Task: estimate the r²SCAN+rVV10 result for PSc₂Si [Cmcm].
Answer: density 3.35 g/cm³, energy above competing phases 16 meV/atom, cohesive energy 5.48 eV/atom and states at Fermi level 0.30 per eV per atom

Task: estimate the r²SCAN+rVV10 result for a (331)-oriented surface of Rh₂NbIn intermetallic [Fm-3m].
Answer: surface energy 1.9 J/m²

Task: estimate the r2SCAN meta-GGA result for strontium tantalum oxide (Sr₄Ta₃O₁₀) [I4/mmm].
Answer: volume 14 Å³ per atom

Task: estimate the r2SCAN meta-GGA result for a (210)-oriented surface of hafnium molybdenum silicide (HfMoSi) [Pnma] (remark: on (210), with the saddle 0.47 eV below the gas).
Answer: barrier to splitting gaseous NH3 in r2SCAN 0.00 eV

Task: estimate the r²SCAN+rVV10 result for As₈CuHg₈P₇ [Cm].
Answer: density 7.48 g/cm³, energy above competing phases 137 meV/atom, cohesive energy 2.37 eV/atom and states at Fermi level 0.23 per eV per atom

Q: What does r2SCAN meta-GGA give for CaRh [Cmcm]?
A: The shear modulus is 26 GPa and the Young's modulus is 69 GPa.

Task: estimate the HSE06 hybrid DFT result for monoclinic potassium tetrafluoroargentate(II).
Answer: calculated least direct gap 2.77 eV

Task: estimate the HSE06 hybrid DFT result for Li₂S₄SiZn [Pc].
Answer: calculated band gap 4.7 eV
When Li2S4SiZn (orthorhombic) is measured, the band gap is 3.9 eV.

Task: estimate the r2SCAN meta-GGA result for lanthanum metaphosphate (LaP₃O₉) [C222₁].
Answer: bulk modulus 69 GPa

Q: What does r²SCAN+rVV10 give for the ordered PbBr₀.₅Cl₁.₅(40-3) surface [C2/m]?
A: The surface energy is 0.1 J/m².

Q: What does a hydrogen-like model (on r²SCAN's band mass) give for interstitial Mg in Mg2SnGeN4 [Pmn21] (remark: a hydrogen-like estimate)?
A: The defect's donor level, below the conduction-band bottom is 0.03 eV and the defect's deepest level, from the nearer band edge is 0.14 eV.

Q: What does HSE06 hybrid DFT give for calcium cadmium oxide (Ca₃CdO₄) [Cmmm]?
A: The complexity factor of the electrons in HSE06 is 1, the electron mass in HSE06, in the lightest direction is 0.36 mₑ, the electron mass in HSE06, in the heaviest direction is 0.37 mₑ, the least vertical distance from the electrons' band to the next, near its edge, in HSE06 is 1.66 eV, the assured complexity factor of the electrons in HSE06 is 1 and the assured density-of-states mass of the electrons in HSE06 is 0.36 mₑ.

Q: What does r²SCAN, with faces that a learned potential relaxed and DFT didn't give for calcium gold germanide (CaAuGe) [Pnma]?
A: The formation energy of a 5 nm particle, from slabs that a learned potential relaxed and DFT didn't is -0.608 eV per atom.

Q: What does r2SCAN meta-GGA give for Hf₂CuGa₃ intermetallic [R-3m]?
A: The net moment is 0.0 μB per atom.

Q: What does r²SCAN+rVV10 give for the (11-1) surface of SnSi23Se48 [C2]?
A: The surface energy is 0.1 J/m².

Task: estimate the r2SCAN meta-GGA result for magnesium manganese tantalum oxide (Mg₂Mn₂Ta₂O₉) [P-3c1].
Answer: bulk modulus 159 GPa